hybrid DFT (HSE06) run on Cs₂PO₃ (C2/m) finished: theoretical energy band gap = 5.07 eV